Simulation summary

Task: estimate the hybrid DFT (HSE06) result for a Cr-on-Si substitution in barium silicide in P4332 (site fraction 1/16) (remark: doubtful).
Answer: net spin magnetic moment per cell 4 Bohr magnetons

Q: What does hybrid DFT (HSE06) give for a (001)-oriented Pd5AuIn6 surface in P2/m (slab thickness = 20.9 Å)?
A: The computed band gap is 0.00 eV.

Task: estimate the DFT (r2SCAN) result for ordered Mg0.5Hg0.5Te in I-42d.
Answer: lattice constant a 6.502 angstrom and c-axis lattice parameter 13.10 angstrom

Task: estimate the HSE06+D3(BJ) result for Sb6SeS5 in P1.
Answer: computed band gap 0.00 eV

Task: estimate the hybrid DFT (HSE06) result for Ni3Ag3Al2 in Pmm2.
Answer: V/N 13.9 Å³ per atom

Q: What does PET-OMAD-S (machine-learned potential) give for Nb4RhPt3 in P4/mmm?
A: The Voigt–Reuss–Hill shear modulus is 108.3 GPa, the Young's modulus (Voigt–Reuss–Hill average) is 279.3 GPa, the C11 is 398.8 GPa, the C12 is 88.94 GPa, the C13 is 165.0 GPa and the C33 is 360.0 GPa.

Task: estimate the rVV10 result for Bi2SSe2 in R3m.
Answer: V/N 28.9 Å³ per atom

Task: estimate the r²SCAN+D3(BJ)-ATM result for Ti substituting for Nb in LiSc2NbO6 in R3 (1 in 4) (remark: doubtful: differences from other cells or methods may come from unequal k-meshes, smearings or other settings).
Answer: maximum site-projected spin moment 0.268 Bohr magnetons